Compound; Space group; System; Theory; Result
MoSSe; Pnnm; -; HSE06+D3; "lattice constant a 5.526 Å; lattice constant b 12.86 Å; lattice constant c 3.198 Å; density 6.050 g/cm³; mean distance to the nearest neighbour 2.420 Å; mean spacing of the layers 6.428 Å"
IrNi2; I4/mmm; iridium-site platinum (Pt_Ir), 11.1% Pt doping; GGA-PBEsol; "lattice constant a 2.618 Å; lattice constant c 10.28 Å; mean distance from the doped site to its 12 nearest neighbours 2.588 Å; change in volume per atom 0.234 %"
NbV4Fe5; P4/mmm; -; GGA-PBEsol; "lattice constant a 2.803 Å; lattice constant c 15.06 Å; density 8.083 g/cm³; mean distance to the nearest neighbour 2.437 Å; shortest distance between two atoms 2.342 Å"
Sc5SbSe5; -; (100) film, about 12 Å thick (on the ordered crystal's own axes); GGA-PBEsol; "lattice constant a 5.475 Å; lattice constant b 7.688 Å; mean distance to the nearest neighbour 2.631 Å; height between the outermost atoms 9.925 Å"
ordered Ba0.25Sr0.75S; Cmmm; sulfur-site tellurium (Te_S) (next to 1 Ba and 5 Sr), 1 in every 16 substituted; HSE; "lattice constant a 8.734 Å; lattice constant b 12.38 Å; lattice constant c 4.360 Å; mean distance from the doped site to its 6 nearest neighbours 3.222 Å; change in volume per atom 2.112 %"
SnSi5Ge6; P2; Sb substituting for Ge (next to 3 Si and 1 Sn), 1 in 12; r²SCAN; "lattice constant a 5.715 Å; lattice constant b 5.667 Å; lattice constant c 8.935 Å; mean distance from the doped site to its 4 nearest neighbours 2.639 Å; change in volume per atom 2.196 %"
VW8Mo4; R-3m; -; r²SCAN; "lattice constant a 4.456 Å; lattice constant c 35.41 Å; density 15.59 g/cm³; mean distance to the nearest neighbour 2.704 Å; shortest distance between two atoms 2.674 Å"
Ge5Si2; Imma; -; r²SCAN; "lattice constant a 3.967 Å; lattice constant b 27.75 Å; lattice constant c 5.595 Å"